First-principles data

Within r2SCAN, Ru4Rh3 (No. 176) is found to have an atomic volume of 13.6 Å3/atom.

Within evGW0 from r²SCAN, CaCN2 (No. 166) is found to have a minimum direct band gap (evGW0) of 6.93 eV.

Within r2SCAN, the (02-21) Mg2IrCu3 surface (No. 166) is found to have a surface energy of 1.58 J m-2.

olivine LiInGeO4 was studied in r²SCAN (on a learned potential's structures, which DFT didn't relax again where its forces were small, with any size correction from that potential's own relaxations) (remark: here with no correction for the supercell's size), where its hydrogen interstitial migration energy for three-dimensional diffusion equals 0.993 eV.

Within HSE06+D3, Si2S (No. 63) is found to have a net magnetization of 0.00 Bohr magnetons per atom.

Within r2SCAN, Y2ZrO5 (Pnma) is found to have an atomic volume of 11.8 Å3/atom.

Ag3Al5 (No. 8) was studied in r²SCAN+rVV10, where its enthalpy of formation equals -0.02 eV/atom.

Within r2SCAN, the (110) Rh2UO6 surface (No. 136) is found to have an ionisation energy of 5.56 eV.